## the gas-phase reaction Al(N(CH3)2)I2 → AlHI2 + CH3NCH2
PBE0-D3(BJ) results
remark: not checked against measurements
enthalpy change for the reaction at 298 K: 195.2 kJ/mol
reaction entropy change, ΔSr, at 298 K and 1 bar: 173 J/(mol K)

## wurtzite AlN (P63mc), interstitial H next to interstitial N, charge 0, C1 symmetry, local vibrational mode: the highest of 4, mainly a stretch of N-H
r2SCAN meta-GGA results
change in harmonic wavenumber upon deuteration at the defect's H site: -890.8 cm⁻¹
harmonic H/D frequency ratio with the defect's H replaced by D: 1.371
harmonic ¹⁴N → ¹⁵N isotope shift for the defect N atom: -6.8 cm⁻¹